Simulation summary

Q: What does r²SCAN give for an O atom (bonded to 1 In, 1 Ga and 2 Zn; 3.66 Å from the defect) at interstitial H (charge +1; as a hydroxyl; nearest metals Zn at 2.4 Å, Ga at 2.5 Å, In at 2.8 Å, In at 2.9 Å and Zn at 2.9 Å) in amorphous InGaZnO<sub>4</sub> (a-InGaZnO<sub>4</sub>) (remark: not checked against measurements; a learned potential made the glass; includes a lasting rearrangement of the glass; without the cell's charged background, about 0.2 eV higher per unit of positive charge; with the core hole its sign may differ)?
A: The initial-state ΔBE(O 1s) vs. the O mean in the defect-free film is 0.75 eV and the defect-induced initial-state shift in the O 1s binding energy of the same atom is 0.11 eV.